{"formula": "α-cristobalite SiO2(101) with 4.9 single silanols per nm²", "case": "O atom (in C4H10AlO4; bonded to H and O; accepting an H bond from O, donating an H bond to O) of the adsorbed product of the step O-AlMe(OiPr)* + O3 → O-Al(OiPr)(CH2-OOOH)* (earlier: AlMe2(OiPr) monomer binds at O-H and loses Me as CH4), coverage 0.61 per nm²", "xc": "r2SCAN+rVV10", "remark": "the product may have lower forms", "bond distance R(O–H) [Å]": 0.98, "length of the O–O bond [Å]": 1.49, "accepted H-bond length (H···acceptor, O donor) [Å]": 1.51, "donated H-bond length (H···O) [Å]": 2.09, "vertical offset Δz from the highest non-H atom of the pre-adsorption surface [Å]": 1.3}